BaSrHf2O6 in P4/mmm, at 3 GPa | DFT-PBE | compression modulus 174 GPa
GeSiN2O in P21 | HSE06@PBE | computed band gap E<sub>g</sub> 5.2 eV